Q: What does LAK on r²SCAN geometries give for an O atom (bonded to 3 In and 1 Ga; 3.27 Å from the defect) at an O vacancy holding one H (charge -1; as H on metal; the missing O was bonded to 1 In, 2 Ga and 1 Zn; nearest metals Ga at 1.8 Å, In at 1.9 Å, Ga at 2.3 Å, Zn at 2.3 Å and Ga at 3.5 Å) in amorphous In-Ga-Zn-O (In:Ga:Zn = 3:2:1) (remark: such values missed their lab check; a learned potential made the glass; metals trap two of the electrons, and in HSE06 such forms are almost never as stable as charge +1)?
A: The ¹⁷O quadrupolar coupling constant C_Q is 2.57 MHz.

Task: estimate the r²SCAN+rVV10//rev-vdW-DF2 result for the surface reaction CH3OH* → CH3* + OH* on Ru(10-15) precovered with 1.8 (EtCp)/nm² (1.69 nm² cell) (remark: the same calculation in rev-vdW-DF2 missed its lab check on clean surfaces' barriers; only an estimate, as no saddle converged).
Answer: E_TS − E_IS, with the adsorbed reactant as initial state 0.51 eV and reverse reaction barrier with respect to separately adsorbed products 2.03 eV

Task: estimate the r²SCAN+rVV10 result for the etch step (*Si)3CH + NF2(g) → (*Si)3C• + NHF2(g) (NF2• taking H) on H-covered 4H-SiC(000-1) with one adatom bound to each topmost C (0.98 nm² cell) (remark: on the hexagonally stacked one of this polytype's two terraces).
Answer: N-H distance at the transition state (a bond that the reaction forms) 1.16 Å, scissile C–H bond length in the transition structure 1.52 angstrom and lower-bound value of the transition structure's imaginary frequency 716 cm-1

Q: What does PBEsol give for the band of the Si-N stretch of NH2 bonded to Hf and Si (the higher in wavenumber of 2 such; one mode per cell) at the reacting site after the step N-H* + N-Hf(NH2)3* → (N)2Hf(NH2)2* + NH3 (earlier: HfCl4 binds at N-H and loses Cl as HCl, then NH3 replaces the grafted group's Cl with NH2, releasing HCl (three times)) on β-Si3N4(0001) with 6.0 NH2/nm² and 6.0 NH/nm² (1.5 nm² cell) (remark: not checked against measurements; the product may have lower forms)?
A: The out-of-plane IR intensity per cell is 25 km/mol.

Q: What does PBEsol on r²SCAN geometries give for a silicon atom occupying an aluminum lattice site in Ni2Al3 [P-3m1, no. 164] (the lowest of the inequivalent sites, rich limits set by the pure elements or spontaneous vacancies, ignoring other compounds) (remark: not checked against measurements)?
A: The solution energy of Si under Ni-rich conditions, relative to bulk Si is -1.16 eV and the solution energy of Si under Al-rich conditions, relative to bulk Si is -0.12 eV.

Q: What does B3LYP-D4/C-PCM give for the third transition state in the aqueous cleavage of the Zr-O bond of Zr(OH)3-OZr(OH)3 (a cluster model of ZrO2) by HF2⁻ (4 further explicit waters, etchant at 1 mol/L, a path on which the metal first binds the new group; at this point: Zr-O forms and Zr-O breaks)?
A: The Zr–O(leaving group) distance is 3.035 angstrom, the absolute value of the imaginary frequency is 75 cm-1, the length of the forming Zr–O bond is 2.378 angstrom and the angle between the forming bond and the leaving-group bond is 54 degrees.

Task: estimate the RPBE//rev-vdW-DF2 result for Ru(cyclo[CCHCHCHCH])* on Al/Ru-terminated RuAl(110) (remark: the same calculation in rev-vdW-DF2 missed its lab check; an adsorbate's ring lies on the surface, and has nearly left its metal).
Answer: energy of formation from Ru(s), CH4(g) and H2(g) 7.02 eV

Task: estimate the rev-vdW-DF2 result for the sublimation 1/2 Ce2(OtBu)8(s) → CeC16H36O4(g) (molecular crystal, space group P21/c, 2 formula units per primitive cell) (remark: this method missed its lab check on differences between like compounds).
Answer: zero-point energy contribution to the sublimation enthalpy -5.4 kJ mol⁻¹

Task: estimate the PBEsol result for the band of the antisymmetric Si-O stretch of O bonded to C and Si (mixed with the O-C stretch of CH3 bonded to O; 2 modes per cell) at the reacting site after the step O-H* + Si(nPr)(OMe)3 → O-Si(OMe)3* + C3H8 on α-cristobalite SiO2(101) surface with 4.9 single silanol groups per nm² (1.6 nm² cell) (remark: not checked against measurements; the product may have lower forms).
Answer: out-of-plane IR intensity per cell 33 km/mol

Q: What does PBE0-D3(BJ)/SMD//B3LYP-D4 with no outer waters give for the aqueous conversion of [WO2(C2H3O2)2(OH)(H2O)]⁻ (distorted octahedral, singlet, ligand bound by 2 carboxyl O) to [WO3(C2H3O2)(C2H4O2)]⁻ (octahedral, singlet, ligand bound by 3 carboxyl O, protonated at carboxyl O) (balanced by liquid water; ligand, in any protonation state: acetate) (remark: not checked against measurements)?
A: The standard Gibbs energy change at 25 °C is -6.4 kJ mol⁻¹.

Task: estimate the r²SCAN+rVV10 result for a top Zr atom (originally bonded to 6 F; already out on the surface, 6.4 Å from its lattice site) carrying 2 PEt3 on fluorinated monoclinic ZrO2(-111), with 18.0 F per nm² (in a rebuilt form of the surface, 1.33 nm² cell) (remark: crowded by its periodic images; the surface has many rebuilt forms, and lower ones may exist; the surface is metastable, as it has a lower form).
Answer: Bader charge on Zr 2.66 e, total Bader charge on the ligands 0.48 e, Δz of the Zr atom (positive outward) -0.08 angstrom, minimum Zr-surface bond length 2.15 angstrom and remaining back-bond count of the Zr atom to the surface 3

Task: estimate the HSE06 result for a pair made of a tungsten atom occupying a hafnium lattice site and a scandium atom occupying a hafnium lattice site in monoclinic HfO2 (charge -1, spin 1, about C1 symmetry, nucleus: Hf with 7 O at 2.04 to 2.25 Å, 3.42 Å from the atom with the most spin) (remark: hardly checked against measurements for such a metal; the isotropic part lacks core polarization).
Answer: ¹⁷⁷Hf HFC principal value A_ii (lowest in magnitude) 7.68 MHz, ¹⁷⁷Hf principal hyperfine coupling constant (middle by magnitude) 8.14 MHz and ¹⁷⁷Hf HFC principal value A_ii (greatest in magnitude) 8.68 MHz